When Ta3 Ti2 W1 [Cmmm] is calculated with r2SCAN+SOC, the volume per atom is 17.3 A^3/atom. When Al3 Co1 Pt2 Ti3 [P-62m] is calculated with LDA, the DOS near E_F (about ±0.2 eV) is 0.614 states/eV per atom.